Simulation summary

Compound & Symmetry & Case & Theory & Result \\
\hline
Ta₃W₂Mo intermetallic & No. 65 & (010) slab, 6.8-Å-thick slab & PBEsol & surface energy 3.2 J/m2 \\
HfCo₂Ga intermetallic & No. 194 & neutral Ga vacancy defect (Vac_Ga), 32-atom supercell, elemental reference states & PBEsol & defect formation energy 3.3 eV \\